Calculated properties

| crystal | space group | case | method | remark | result |
|---|---|---|---|---|---|
| reaction Al(Me-amd)(CH3)* → Al(Me-amd)* + CH3* on Al-terminated NiAl(100) | - | Me-amd: N,N'-dimethylacetamidinate | RPBE//rev-vdW-DF2 | the barrier may be too low, as DFT didn't follow the whole path | activation barrier from the adsorbed reactant 1.25 eV |
| non-crystalline In–Ga–Zn oxide with [In]:[Ga]:[Zn] = 2:3:1 | - | O atom (neighbours Ga at 1.92 Å (which has 4 O), Ga at 1.93 Å (4 O), Zn at 2.22 Å (4 O), Zn at 2.25 Å (4 O); 1.72 Å from the defect) at an O vacancy (charge +2; the missing O was bonded to 2 Ga and 1 Zn; nearest metals Ga at 2.0 Å, Zn at 2.1 Å, Zn at 2.7 Å, Ga at 3.2 Å and Ga at 3.2 Å) | r²SCAN ΔSCF | not checked against measurements; a learned potential made the glass; includes a lasting rearrangement of the glass; without the cell's charged background, about 0.2 eV higher per unit of positive charge | core-level O 1s binding-energy shift (relative to its element's mean in the defect-free film) 1.12 eV |
| interstitial H near the interface of amorphous Al2O3 on ZnO(11-20) | - | 5.5 Å into ZnO from interface 1, bonded to 1 O in charge state +1 and to 3 Zn in charge state -1 | HSE06 | one site in one model | net spin moment (charge state -1) 0.00 μB; length of the H atom's shortest bond, to Zn (charge state -1) 1.829 Å; intrinsic atomic orbital (IAO) charge of the H atom (charge state -1) -0.58 e |
| subsurface interstitial F under the Mo(110) surface | - | the most weakly bound atom of an adsorbed layer of 10.7 F atoms/nm² (6 per cell), with the others left on the surface, most stable site 2.15 to 4.3 Å deep | rev-vdW-DF2 | - | largest displacement of a host atom (in the cell, from all its F atoms together) 0.45 Å; strain energy of the host lattice (in the cell, from all its F atoms together) 3.15 eV |
| single O atom inserted into amorphous Ni60Nb40 | - | single periodic cell, energetically preferred site, surrounded by Nb at 2.07, 2.07, 2.10, 2.27, 2.45 Å, static energies without ZPE | PBEsol on rescaled r²SCAN geometries | not checked against measurements; a learned potential made the glass | solution energy at the most stable site (per atom, from triplet O2 gas) -3.60 eV |
| atomic H adsorbed on Ru(10-15) precovered with 2.4 acac per nm² | - | 1.69 nm² cell, acac: acetylacetonate | r²SCAN+rVV10//rev-vdW-DF2 | the same calculation in rev-vdW-DF2 missed its lab check on clean surfaces; the clean surface's cell may differ in width | change in adsorption energy from the clean surface (positive if weaker) 0.13 eV |
| reaction Co(iPr-amd)2* → Co(CH3CH(CH3)NC(CH3)NC(CH3)CH3)(iPr-amd)* + H* on Co/Si-terminated CoSi(100) precovered with 2.6 CH3 per nm² | - | 1.56 nm² cell, iPr-amd: N,N'-diisopropylacetamidinate | optB88-vdW//rev-vdW-DF2 | the same calculation in rev-vdW-DF2 missed its lab check on clean surfaces' barriers; the barrier may be far too high, as the path may not begin at the reactant's lowest pose | energy of the transition state relative to the gas-phase reactant -2.58 eV |
| baddeleyite (zirconia) | - | Ti_Zr-Mg_Zr associate, charge -2, atom: Mg with 7 O at 2.08 to 2.53 Å, part of the defect | PBEsol ΔSCF on r²SCAN geometries | such values missed their lab check, which had only other elements; the frozen core may make Mg's shifts 10 to 20% too large | core-level Mg 2p binding-energy shift (relative to Mg on Zr's site at charge -2) 0.15 eV |
| non-crystalline In–Ga–Zn oxide with [In]:[Ga]:[Zn] = 1:4:1 | - | In atom (with a share of the trapped electrons; neighbours O at 2.15, 2.16, 2.19, 2.39 and 2.43 Å; nearest metal In at 2.84 Å; 3.07 Å from the defect) at interstitial H (charge -1; as a hydroxyl; nearest metals Zn at 2.7 Å, In at 2.7 Å, In at 3.1 Å, Zn at 3.2 Å and Ga at 3.3 Å) | HSE06 ΔSCF on r²SCAN geometries | not checked against measurements; a learned potential made the glass; metals trap two of the electrons, and in HSE06 such forms are almost never as stable as charge +1; without the cell's charged background, about 0.2 eV higher per unit of positive charge | core-level In 3d binding-energy shift (relative to its element's mean in the defect-free film) -0.22 eV |
| BN | F-43m | Cr on B's site, charge -1, spin 2, about Cs symmetry, nucleus: B with 4 N at 1.51 to 1.58 Å, 2.61 Å from the atom with the most spin, mean of 2 alike | DD-PBE0 on HSE06 geometries | - | isotropic ¹¹B hyperfine coupling a 4.48 MHz; axial ¹¹B hyperfine coupling b (A∥ = a + 2b) 1.17 MHz; quadrupole coupling eQVzz/h of ¹¹B -0.47 MHz; net spin on the atom (in its Voronoi cell) 0.024 electrons |
| gaseous SnI4 | - | name: tin tetraiodide | binary-encounter-Bethe (BEB) theory on G0W0 levels//ωB97X-D3(BJ) | not checked against measurements | total electron-impact ionization cross section at 10 eV 0.0524 Å²; total electron-impact ionization cross section at 12 eV 2.86 Å²; total electron-impact ionization cross section at 15 eV 8.21 Å²; total electron-impact ionization cross section at 20 eV 14.9 Å²; total electron-impact ionization cross section at 30 eV 22.3 Å²; total electron-impact ionization cross section at 50 eV 25.8 Å² |
| Ge-substituted AlN (P63mc, Al-site dopant fraction 2.78%, dopant concentration 1.3×10²¹ cm⁻³) | - | ordered doping, neutral 3m-symmetry centers, lattice parameters constrained to those of the undoped r2SCAN crystal | r2SCAN | not checked against measurements | mean nearest-neighbor distance of Ge 2.031 Å; shortest nearest-neighbor distance of Ge 1.986 Å; longest nearest-neighbor distance of Ge 2.165 Å; displacement of Ge from the lattice site 0.02 Å; magnetic moment per dopant 1 μB; mean nearest-neighbor distance of the replaced atom in the undoped host 1.891 Å |
| elementary step SiI2* + * → SiI* + I* on Mo5Si3(110) with Si termination | - | - | optB88-vdW//rev-vdW-DF2 | the same calculation in rev-vdW-DF2 missed its lab check | activation barrier from the adsorbed reactant 0.32 eV; energy of the transition state relative to the gas-phase reactant -2.49 eV |
| inward diffusion of O at the Ni-terminated δ-Ni2Si(100) surface | - | axis order b < a < c, 1.9 nm⁻² of O, most stable site (depth ≤ 2.15 Å) to most stable site (depth 2.15–4.3 Å) | BEEF-vdW on rescaled rev-vdW-DF2 geometries | not checked against measurements; a whole plane shifted sideways, so it may depend on the slab's size; a lower route may have been missed; not the effective barrier, as the route passes a lower minimum that would trap the atom | energy of the saddle point relative to the starting site (without zero-point energy) 1.46 eV |
| beta-gallium oxide | C2/m, no. 12 | Au_Ga, charge -1, spin 1/2, on the Ga site with 6 O at a mean 2.00 Å, about C1 symmetry, nucleus: O with 3 Ga at 1.85 to 2.05 Å and 1 Au at 2.25 Å, 2.25 Å from the atom with the most spin | r²SCAN on HSE06 geometries | - | quadrupole coupling eQVzz/h of ¹⁷O -2.47 MHz; net spin on the atom (in its Voronoi cell) 0.097 electrons |
| W (tungsten) | Pm-3n, no. 223 | bound vacancy–chlorine pair, lowest-energy W site | r²SCAN+rVV10 on rescaled r²SCAN geometries | not checked against measurements | log10 of the vacancies per host atom needed to trap half of the Cl (100 °C) -78.1; log10 of the vacancies per host atom needed to trap half of the Cl (400 °C) -43.7; log10 of the vacancies per host atom needed to trap half of the Cl (800 °C) -27.7 |
| Si(100)-(2×1):Cl with one Cl on each dimer atom | - | etch step (*O)2(*SiCl)SiCl + Cl(g) → (*O)2SiCl2 + *SiCl• (Cl• breaking the Si-Si dimer bond; O inserted in two of its back bonds), surface area of 1.18 nm² per cell | RPBE//r²SCAN+rVV10 | not checked against measurements; without the halogen atom's spin-orbit coupling | adsorption energy before reaction (negative if bound) -0.07 eV |
| amorphous InGaZnO4 (cooled at 3 K/ps) | - | Zn atom (neighbours O at 2.02, 2.04, 2.14 and 2.38 Å; H at 1.65 Å; nearest metal Ga at 2.82 Å; 1.65 Å from the defect) at an O vacancy with one H 2.3 Å away (charge -1; as H on metal; the missing O was bonded to 2 In and 1 Ga; the metals nearest to the vacant site are Ga at 1.4 Å, In at 1.8 Å, In at 2.2 Å, Ga at 3.3 Å and Zn at 3.5 Å) | LAK on r²SCAN geometries | such values missed their lab check; a learned potential made the glass; metals trap two of the electrons, and in HSE06 such forms are almost never as stable as charge +1; the sign means little, as η is near 1 | quadrupole coupling C_Q of ⁶⁷Zn -18.0 MHz; field-gradient asymmetry η 0.94 |
| gas-phase conversion of ReF6 to Re(HCOO)F5 via protonolysis by HCOOH with release of HF | - | - | transition-state theory with Eckart tunneling on PBE0-D3(BJ)//ωB97X-D3(BJ) | the same calculation in ωB97M-V missed its lab check on rates; strong spin-orbit coupling is left out | log10 of the rate constant in cm³ molecule⁻¹ s⁻¹ (100 °C, high-pressure limit) -21.4; log10 of the rate constant in cm³ molecule⁻¹ s⁻¹ (200 °C, high-pressure limit) -20.1; log10 of the rate constant in cm³ molecule⁻¹ s⁻¹ (300 °C, high-pressure limit) -19.1; log10 of the rate constant in cm³ molecule⁻¹ s⁻¹ (400 °C, high-pressure limit) -18.5 |
| Al on Si's site near the interface of SiO2 on the polar faces of Al0.25Ga0.75N | - | 5.7 Å into the amorphous SiO2 from interface 2, the N face, (000-1), of Al0.25Ga0.75N against SiO2, at a site bonded to 4 O | HSE06 | one site in one model | net spin moment (charge state -1) 0.00 μB; length of the Al atom's shortest bond, to O (charge state -1) 1.733 Å; intrinsic atomic orbital (IAO) charge of the Al atom (charge state -1) 1.39 e |
| clean monoclinic HfO2(001) | - | ordered monolayer of the carboxylic acid C7HF5O2 (R-COOH → RCOO* + H*, R = pentafluorophenyl, H* on a surface anion), surface density 2.53 molecules per nm², 2 in each cell | r²SCAN+rVV10 on rev-vdW-DF2 geometries | not checked against measurements; the surface may rebuild to a lower form; includes a rearrangement of the surface | reaction energy per molecule (from the uncoated surface and the gas, negative if favourable) -3.48 eV |
| near-interface V_S–H defect in an a-SiO2/ML MoS2 stack | - | interface 1, 1.5 Å deep in the monolayer MoS2 | r²SCAN+rVV10 | one site in one model; the same calculation in HSE06 missed its lab check | transition level above valence band of monolayer MoS2 (+1/0) 0.47 eV; transition level above valence band of monolayer MoS2 (0/-1) 1.24 eV |
| gas-phase oxidative addition Cu(hfac) + SiH2Cl2 → Cu(SiH2Cl)(hfac)Cl | - | hfac: hexafluoroacetylacetonate | ωB97M-V//ωB97X-D3(BJ) | this method missed its lab check on transition metals' reaction enthalpies; a species has a lower, rearranged form; a species is a high-lying triplet, not what would really form | reaction enthalpy at 298 K 182.1 kJ/mol; Gibbs energy of reaction at 100 °C and 1 bar 236.7 kJ/mol; Gibbs energy of reaction at 200 °C and 1 bar 253.1 kJ/mol; Gibbs energy of reaction at 300 °C and 1 bar 269.6 kJ/mol; Gibbs energy of reaction at 400 °C and 1 bar 286.1 kJ/mol |
| amorphous In-Ga oxide (In:Ga = 1:1) | - | In atom (bonded to 5 O; 2.55 Å from the defect) at interstitial H (charge -1; as a hydroxyl; nearest metals Ga at 2.4 Å, In at 2.5 Å, In at 2.6 Å, Ga at 2.6 Å and Ga at 2.8 Å) | r2SCAN | not checked against measurements; a learned potential made the glass; it may ionize in a larger cell; metals trap two of the electrons, and in HSE06 such forms are almost never as stable as charge +1; includes a lasting rearrangement of the glass; without the cell's charged background, about 0.2 eV higher per unit of positive charge; with the core hole its sign may differ | initial-state In 1s binding-energy shift (relative to its element's mean in the defect-free film) -0.28 eV; initial-state In 1s binding-energy shift (relative to the same atom without the defect) -0.15 eV |
| reaction Cu(hfac)(vtms)* → Cu(hfac)* + vtms* on Al-terminated θ-CuAl2(001) precovered with 13.7 H per nm² | - | 1.83 nm² cell, hfac: hexafluoroacetylacetonate, vtms: vinyltrimethylsilane, SiC5H12 | optB88-vdW//rev-vdW-DF2 | the same calculation in rev-vdW-DF2 missed its lab check on clean surfaces' barriers; the barrier may be far too high, as the path may not begin at the reactant's lowest pose; the saddle has no imaginary mode on a rigid slab; the surface itself rearranges; the layer rearranges into a higher form than its reference, and a lower one may exist; may include a further rebuilding of the surface; further bonds break past the saddle | energy of the transition state relative to the gas-phase reactant -1.78 eV |
| protolytic cleavage of a ligand from In(CH3)3 by HN(CH3)2 yielding In(N(CH3)2)(CH3)2 and CH4 in the gas phase | - | - | CCSD(T)//ωB97X-D3(BJ) | - | reaction enthalpy at 298 K -54.0 kJ/mol |
| tetragonal polymorph of HfO2 (P42/nmc) with 6.25% of its cation sites taken by Al and 3.12% by Mo | - | cell and ions relaxed to zero stress, single Hf29Al2MoO64 SQS cell | PBEsol | the same calculation in r2SCAN+rVV10 missed its lab check; the tetragonal cell is distorted, and is tetragonal only on average; functionals disagree widely | mean static permittivity (at fixed strain) 27.1; lowest principal static permittivity (at fixed strain) 17.9; middle principal static permittivity (at fixed strain) 28.4; highest principal static permittivity (at fixed strain) 34.9 |
| Ru2Si | Pnma, no. 62 | substrate-free layer, 0.7 nm thick, parallel to the (100) plane, 16 atomic layers thick, Ru surface and Si subsurface layers on each side, 0.18 Å apart before relaxation | RPBE on rescaled r²SCAN geometries | functionals differ widely on its moments | density of states at the Fermi level 1.08 states/(eV atom) |
| amorphous In-Ga-O with In:Ga = 1:2 | - | O atom (bonded to 1 In and 3 Ga at 1.86 to 2.23 Å), defect-free, melt-quenched sample 8 | r²SCAN with semicore states | such values missed their lab check; a learned potential made the glass | quadrupole coupling C_Q of ¹⁷O 2.48 MHz |
| AlH(CH3)2 adsorbed on the Al-terminated Al3Ti(110) surface pre-covered by 6.4 I nm⁻² | - | in-plane cell area 1.4 nm² | optB88-vdW//rev-vdW-DF2 | the same calculation in rev-vdW-DF2 missed its lab check on clean surfaces; the surface itself rearranges; the layer rearranges into a lower form than its reference; an adsorbed state may be short-lived; the layer has a lower arrangement that the search missed; it binds differently on the clean surface | change in adsorption energy from the clean surface (positive if weaker) 0.39 eV |
| amorphous In-Zn-O with In:Zn = 1:3 | - | O atom (neighbours Zn at 1.91 Å (which has 3 O), Zn at 1.98 Å (4 O), Zn at 2.10 Å (4 O), In at 2.36 Å (5 O); 2.61 Å from the defect) at an O vacancy (charge 0; the missing O was bonded to 2 In and 2 Zn; nearest metals Zn at 1.8 Å, In at 2.2 Å, In at 2.2 Å, Zn at 2.4 Å and Zn at 3.1 Å) | HSE06 on r²SCAN geometries | such values missed their lab check; a learned potential made the glass; it may ionize in a larger cell | quadrupole coupling C_Q of ¹⁷O -2.17 MHz; field-gradient asymmetry η 0.56 |
| K-doped tetragonal (P42/nmc) HfO2 with K on 6.25% of cation sites and compensating vacancies on 4.69% of O sites | - | cell and ions relaxed to zero stress, single Hf30K2O61 SQS cell | PBEsol | not checked against measurements; the tetragonal cell is distorted, and is tetragonal only on average; the cell is held, and may deform if free | mean optical permittivity 4.95 |